Computed values

compound & case & theory & remark & result \\
\hline
P42/mnm TaO2(100) on P63/mmc Pm(0001) & - & r2SCAN+rVV10 & - & work of separation 2.36 J m-2; minimum interfacial distance 2.27 Å; work function difference (TaO$_2$ minus Pm) 1.09 eV \\
F-43m AlAs(110) on P-4m2 AlGaAs2(100) [zincblende (110)] & - & r2SCAN+rVV10 & not checked against measurements & valence band lineup (AlAs measured from AlGaAs$_2$) -0.26 eV; conduction band lineup (AlAs measured from AlGaAs$_2$) 0.04 eV \\
AlSb (001)/ZrW$_2$ interface & - & r2SCAN with HSE06 band edges & this method failed its lab check & φ$_{Bn}$ 0.96 eV; φ$_{Bp}$ 0.61 eV \\
hexagonal RhTe (10$\bar{1}$0)/orthorhombic Ba$_2$ZnAs$_2$ (010) & - & r2SCAN+rVV10 with HSE06 band edges & this method failed a lab check: a barrier's change between two metals on one substrate & φ$_{Bn}$ 0.90 eV; φ$_{Bp}$ 0.22 eV \\
Si (001)/Y$_5$Si$_3$ interface, with segregated Mo & - & DFT-r2SCAN & - & interface energy E$_{int}$ 0.46 J m-2 \\
GaAs0.9375P0.0625/Ge on GaAs(110) & - & HSE06+SOC & this method failed a lab check: barrier for electrons & conduction band lineup (Ge measured from GaAs$_{0.9375}$P$_{0.0625}$) -0.034 eV \\
crystalline W on amorphous ZrO2 with 7 O/nm² between them & - & r2SCAN with HSE06 band edges & a learned potential made the glass; doubtful & φ$_{Bp}$ 3.981 eV \\
β-Ga$_2$O$_3$ (001)/V$_3$B$_2$ interface & - & r2SCAN with HSE06 band edges & this method failed its lab check & φ$_{Bn}$ 0.03 eV; φ$_{Bp}$ 4.16 eV \\
rhombohedral Y$_2$C (0001)/rhombohedral BaB$_2$O$_4$ (11$\bar{2}$0) & - & r2SCAN+rVV10 with HSE06 band edges & this method failed a lab check: a barrier's change between two metals on one substrate & φ$_{Bn}$ 0.13 eV; φ$_{Bp}$ 6.59 eV \\
AlGaAs$_2$ (001)/NiAs interface & - & r2SCAN with HSE06 band edges & this method failed a lab check: a barrier's change between two contacts on one III–V crystal; this method failed a lab check: a barrier's change between two nitrides or other such compounds on Si or Ge & φ$_{Bn}$ 1.02 eV; φ$_{Bp}$ 0.72 eV \\
Bi$_3$Ag gate on a-HfO$_2$ & - & DFT-r2SCAN & a learned potential made the glass; this method failed a lab check: effective work function on HfO₂ & effective gate work function φ$_m$,eff 4.362 eV \\
Te-doped TiSi(010)/Si(110) interface (Te on Si site) & 1.59×10¹⁴ per cm² & DFT-HSE06 & an idealized interface; the same calculation in r2SCAN failed its lab check & change in n-type Schottky barrier height (doped − undoped) -0.14 eV \\